DFT results

[r2SCAN+rVV10] TlIn3Te3 (#58): ρ = 6.78 g/cm^3, decomposition energy (negative if stable) = -25 meV per atom, E_coh = 2.97 eV per atom
[r2SCAN] YAgO2 (#166): ρ = 5.76 g/cm^3, E_coh = 5.65 eV per atom
[r2SCAN] BaCaCeO4 (#26): ρ = 5.46 g/cm^3, E_coh = 6.06 eV per atom
[r2SCAN] Ni2V8O15 (#15): ρ = 5.19 g/cm^3, decomposition energy (negative if stable) = 24 meV per atom, E_coh = 6.00 eV per atom, electronic DOS g(EF) = 0.35 per eV per atom
[r2SCAN] KUS3 (#62): ρ = 4.49 g/cm^3, decomposition energy (negative if stable) = 30 meV per atom, E_coh = 4.65 eV per atom
[r2SCAN+rVV10] Cs2ScRe(CN)6 (#225): ρ = 3.51 g/cm^3, decomposition energy (negative if stable) = -18 meV per atom, E_coh = 6.08 eV per atom
[r2SCAN] TiW3Re4 (#229): ρ = 18.30 g/cm^3, decomposition energy (negative if stable) = 21 meV per atom, E_coh = 7.53 eV per atom, electronic DOS g(EF) = 0.53 per eV per atom
[r2SCAN] Pt3In2S2 (#166): ρ = 10.77 g/cm^3, decomposition energy (negative if stable) = 129 meV per atom, E_coh = 4.45 eV per atom, electronic DOS g(EF) = 0.31 per eV per atom
[r2SCAN] pyrite-type osmium diselenide: ρ = 10.84 g/cm^3, decomposition energy (negative if stable) = -108 meV per atom, E_coh = 4.66 eV per atom [expt.: cohesive energy = 4.42 eV per atom (heats of formation)]
[r2SCAN] Si3As4 (C2/m): ρ = 3.60 g/cm^3, decomposition energy (negative if stable) = 44 meV per atom, E_coh = 3.72 eV per atom
[r2SCAN+rVV10] PbLuMn2Te8 (#99): ρ = 6.71 g/cm^3, decomposition energy (negative if stable) = 82 meV per atom, E_coh = 3.41 eV per atom, electronic DOS g(EF) = 0.42 per eV per atom
[r2SCAN] YbGa2N2 (P63/mmc): ρ = 8.53 g/cm^3, decomposition energy (negative if stable) = 158 meV per atom, E_coh = 4.22 eV per atom
[r2SCAN+rVV10] TiNb3Te3I5 (Cm): ρ = 6.21 g/cm^3, decomposition energy (negative if stable) = 24 meV per atom, E_coh = 4.03 eV per atom
[r2SCAN+rVV10] NaIn2S3 (#71): ρ = 4.64 g/cm^3, decomposition energy (negative if stable) = 66 meV per atom, E_coh = 3.53 eV per atom, electronic DOS g(EF) = 0.17 per eV per atom
[r2SCAN+U] Cu2PdO4 (#74): ρ = 6.59 g/cm^3, decomposition energy (negative if stable) = 40 meV per atom
[r2SCAN+U] K5CuO4 (P-1): ρ = 2.68 g/cm^3, decomposition energy (negative if stable) = 42 meV per atom
[r2SCAN] CaHf5TiTaCo7Sb7As (#160): ρ = 9.64 g/cm^3, decomposition energy (negative if stable) = 15 meV per atom, E_coh = 5.05 eV per atom
[r2SCAN] PbBiSbTe (R3m): ρ = 7.90 g/cm^3, decomposition energy (negative if stable) = 34 meV per atom, E_coh = 2.70 eV per atom
[r2SCAN+rVV10] Ru2TiSn (I4/mmm): ρ = 10.09 g/cm^3, decomposition energy (negative if stable) = 43 meV per atom, E_coh = 6.07 eV per atom
[r2SCAN+U] CoCrB2O6 (#15): ρ = 4.57 g/cm^3, decomposition energy (negative if stable) = 112 meV per atom
[r2SCAN] CdPt3O6 (#65): ρ = 11.23 g/cm^3, decomposition energy (negative if stable) = -60 meV per atom, E_coh = 4.35 eV per atom
[r2SCAN+rVV10] Zr2Se3S3 (Pm): ρ = 4.67 g/cm^3, decomposition energy (negative if stable) = 50 meV per atom, E_coh = 4.97 eV per atom
[r2SCAN+rVV10] BaDyAuSe3 (#63): ρ = 7.73 g/cm^3, decomposition energy (negative if stable) = 13 meV per atom
[r2SCAN+U] Ca4RhV3O12 (#2): ρ = 4.66 g/cm^3